Calculations on ThZn₄Ga₃ (space group No. 123) with DFT-r2SCAN yield a colour CIELAB (L*) of 80, a colour CIELAB (a*) of -1, a colour CIELAB (b*) of -5 and a colour CIELAB (C*) of 5.

Calculations on LaScGa₄ (space group No. 191) with DFT-r2SCAN yield a colour CIELAB (L*) of 79, a colour CIELAB (a*) of -6, a colour CIELAB (b*) of 5 and a colour CIELAB (C*) of 8.

Calculations on CaZrZn (space group I4/mmm) with DFT-r2SCAN yield a colour CIELAB (L*) of 82, a colour CIELAB (a*) of -4, a colour CIELAB (b*) of 10 and a colour CIELAB (C*) of 11.

Calculations on Sc₂MgZn (space group No. 123) with DFT-r2SCAN yield a colour CIELAB (L*) of 79, a colour CIELAB (a*) of 2, a colour CIELAB (b*) of 2 and a colour CIELAB (C*) of 2.

Calculations on Nb5Al3B (space group P63/mcm) with DFT-r2SCAN yield a colour CIELAB (L*) of 80, a colour CIELAB (a*) of 0.00, a colour CIELAB (b*) of 5 and a colour CIELAB (C*) of 5.

With DFT-r2SCAN, we obtain for Sc4SnC2Te (space group P-6m2) a colour CIELAB (L*) of 74, a colour CIELAB (a*) of 3, a colour CIELAB (b*) of 12 and a colour CIELAB (C*) of 12.

With DFT-r2SCAN, we obtain for Co₅Pd (space group No. 65) a colour CIELAB (L*) of 84, a colour CIELAB (a*) of 1, a colour CIELAB (b*) of 0.00 and a colour CIELAB (C*) of 1.

Calculations on Sn₄BiSb₂ (space group No. 166) with r2SCAN+rVV10 yield a colour CIELAB (L*) of 95, a colour CIELAB (a*) of 0.00, a colour CIELAB (b*) of 0.00 and a colour CIELAB (C*) of 0.00.

Calculations on Mg₃Hf₂In₃ (space group No. 47) with DFT-r2SCAN yield a colour CIELAB (L*) of 80, a colour CIELAB (a*) of -2, a colour CIELAB (b*) of 5 and a colour CIELAB (C*) of 5.

With DFT-r2SCAN, we obtain for FeRhAu₂ (space group No. 99) a colour CIELAB (L*) of 83, a colour CIELAB (a*) of 1, a colour CIELAB (b*) of 1 and a colour CIELAB (C*) of 1.

Calculations on LaPt₂SbAs (space group No. 129) with DFT-r2SCAN yield a colour CIELAB (L*) of 74, a colour CIELAB (a*) of -2, a colour CIELAB (b*) of 0.00 and a colour CIELAB (C*) of 2.

With DFT-r2SCAN, we obtain for CaMg₅Sn₂ (space group No. 71) a colour CIELAB (L*) of 82, a colour CIELAB (a*) of 0.00, a colour CIELAB (b*) of -3 and a colour CIELAB (C*) of 3.

Calculations on Sc₆PtAg₅ (space group No. 71) with DFT-r2SCAN yield a colour CIELAB (L*) of 67, a colour CIELAB (a*) of 12, a colour CIELAB (b*) of 5 and a colour CIELAB (C*) of 13.

With DFT-r2SCAN, we obtain for CaPd₉In₂ (space group No. 123) a colour CIELAB (L*) of 81, a colour CIELAB (a*) of 0.00, a colour CIELAB (b*) of -1 and a colour CIELAB (C*) of 1.

Calculations on TiNbCuAu (space group P4mm) with DFT-r2SCAN yield a colour CIELAB (L*) of 82, a colour CIELAB (a*) of -4, a colour CIELAB (b*) of 6 and a colour CIELAB (C*) of 7.

With DFT-r2SCAN, we obtain for RhPd₂Sn₄ (space group No. 166) a colour CIELAB (L*) of 81, a colour CIELAB (a*) of -1, a colour CIELAB (b*) of -1 and a colour CIELAB (C*) of 1.

Calculations on LaAu4Zn6 (space group P-6m2) with DFT-r2SCAN yield a colour CIELAB (L*) of 87, a colour CIELAB (a*) of 1, a colour CIELAB (b*) of 9 and a colour CIELAB (C*) of 9.

With r2SCAN+U, we obtain for SrFeF₆ (space group No. 166) a colour CIELAB (L*) of 34, a colour CIELAB (a*) of -2, a colour CIELAB (b*) of 13 and a colour CIELAB (C*) of 13.

Calculations on PtGaGe (space group F-43m) with DFT-r2SCAN yield a colour CIELAB (L*) of 78, a colour CIELAB (a*) of 5, a colour CIELAB (b*) of 3 and a colour CIELAB (C*) of 5.

Calculations on Ti₂VCo (space group No. 225) with DFT-r2SCAN yield a colour CIELAB (L*) of 79, a colour CIELAB (a*) of -1, a colour CIELAB (b*) of -2 and a colour CIELAB (C*) of 2.

With r2SCAN+rVV10, we obtain for La₅ZnSe₄ (space group No. 87) a colour CIELAB (L*) of 64, a colour CIELAB (a*) of 5, a colour CIELAB (b*) of 23 and a colour CIELAB (C*) of 23.

With r2SCAN+rVV10, we obtain for TiSeS (space group No. 10) a colour CIELAB (L*) of 69, a colour CIELAB (a*) of 2, a colour CIELAB (b*) of 16 and a colour CIELAB (C*) of 16.

Calculations on Ba₂AuGe (space group No. 11) with DFT-r2SCAN yield a colour CIELAB (L*) of 70, a colour CIELAB (a*) of -4, a colour CIELAB (b*) of 4 and a colour CIELAB (C*) of 5.

With r2SCAN+rVV10, we obtain for Y₃ZrSb₅ (space group No. 193) a colour CIELAB (L*) of 79, a colour CIELAB (a*) of -2, a colour CIELAB (b*) of 4 and a colour CIELAB (C*) of 4.